Calculated properties

With HSE06, we obtain for N on O's site in amorphous InGaZnO4 (cooled at 3 K/ps) (at an O site originally bonded to Ga at 1.87 Å, Zn at 2.06 Å, In at 2.12 Å) (remark: a learned potential made the glass; not checked against measurements, and a related check on crystals missed; a single hole may be bound too weakly; one site in one model) an E_CBM - E(+/0) of 0.92 eV, an E_CBM - E(0/-) of 1.21 eV, an E(+/0) - E_VBM of 1.56 eV and an E(0/-) - E_VBM of 1.28 eV.
With RPBE ΔSCF on r²SCAN+rVV10 geometries, we obtain for a C atom (in C12H13Ru; bonded to H and 2 C, and to 2 Ru of the surface; one of 2 alike) of reacted (benzene)(1,3-cyclohexadiene)ruthenium (split into C12H13Ru (on Ru) and H (on Ru)) on clean Ru(0001) surface (areal coverage of 0.99 per square nanometer) (remark: not checked against measurements; other products may be lower) a core-level C 1s binding-energy shift (relative to C bonded to H, 2 C and Ru in gaseous Ru(C6H6)(chd), 1.41, 1.42 and 2.24 Å from its heavy neighbours, after adding the adsorbate-free surface's work function) of -0.61 eV.